Simulation summary

Q: What does transition-state theory on optB88-vdW//r²SCAN+rVV10 give for the reaction [C5H15N2Si]* + Ru(tmm)(CO)3 → [C5H15N2Si]Ru(tmm)(CO)2* + CO (Ru(tmm)(CO)3 = tricarbonyl(trimethylenemethane)ruthenium) at a full inhibitor layer of tris(dimethylamino)(methyl)silane (bound by SiMe(NMe2)3 + H* → SiC5H15N2* + C2H7N; 0.7 per nm²) on methylated amorphous SiO2 (a model of SiOCH), with 2.8 Si-CH3 and 1.4 OH per nm² (1.45 nm² cell, gas at 10 Pa) (remark: not checked against measurements; an unconfirmed saddle; one patch of a glass that a learned potential made; the slab may have a lower form; with estimated vibrations)?
A: The log10(net TOF / s⁻¹) at 150 °C, without competing reactions is -16.1, the log10(net TOF / s⁻¹) at 250 °C, without competing reactions is -13.2 and the log10(net TOF / s⁻¹) at 350 °C, without competing reactions is -11.1.